Compound; Space group; Method; Result
Rh3TlSnS2; R-3m, No. 166; r²SCAN shifted to the HSE06 gap with spin–orbit coupling; "n_∞ 5.73; optical permittivity ε_opt 32.9; index of refraction at 589 nm 2.77; zero-frequency electronic birefringence Δn(0) 1.584; birefringence Δn at 589 nm 0.992; photon energy at which the direct absorption coefficient reaches 1 μm⁻¹ 0.45 eV"
silver ditungstate; P-1, No. 2; r²SCAN shifted to the HSE06 gap; "n_∞ 2.23; optical permittivity ε_opt 4.97; index of refraction at 589 nm 2.33; zero-frequency electronic birefringence Δn(0) 0.117; birefringence Δn at 589 nm 0.158; Abbe value 16"
Cs2H2Te; C2/c, No. 15; r²SCAN+rVV10 shifted to the HSE06 gap; "n_∞ 1.93; optical permittivity ε_opt 3.74; index of refraction at 589 nm 2.04; zero-frequency electronic birefringence Δn(0) 0.024; birefringence Δn at 589 nm 0.032; Abbe value 12"
Sr2TiTaO6; P-1, No. 2; r²SCAN+U shifted to the HSE06 gap; "n_∞ 2.18; optical permittivity ε_opt 4.77; index of refraction at 589 nm 2.32; zero-frequency electronic birefringence Δn(0) 0.113; birefringence Δn at 589 nm 0.224; photon energy at which the direct absorption coefficient reaches 1 μm⁻¹ 1.81 eV"
C12H10Cl2N2O2; P-1, No. 2; r²SCAN+rVV10 shifted to the HSE06 gap; "n_∞ 1.76; optical permittivity ε_opt 3.09; index of refraction at 589 nm 1.80; zero-frequency electronic birefringence Δn(0) 0.188; birefringence Δn at 589 nm 0.206; Abbe value 25"
RbNa2VS4; I-42m, No. 121; r²SCAN+rVV10 shifted to the HSE06 gap; "n_∞ 2.17; optical permittivity ε_opt 4.72; index of refraction at 589 nm 2.43; zero-frequency electronic birefringence Δn(0) 0.022; birefringence Δn at 589 nm 0.001; photon energy at which the direct absorption coefficient reaches 1 μm⁻¹ 2.41 eV"
Rb4La3ScSe8; R-3m, No. 166; r²SCAN+rVV10 shifted to the HSE06 gap; "n_∞ 2.28; optical permittivity ε_opt 5.18; index of refraction at 589 nm 2.44; zero-frequency electronic birefringence Δn(0) 0.130; birefringence Δn at 589 nm 0.186; photon energy at which the direct absorption coefficient reaches 1 μm⁻¹ 3.03 eV"
CsRb2UF8; I-4m2; r²SCAN+U shifted to the HSE06 gap; "n_∞ 1.50; optical permittivity ε_opt 2.26; index of refraction at 589 nm 1.52; zero-frequency electronic birefringence Δn(0) 0.009; birefringence Δn at 589 nm 0.010; Abbe value 53"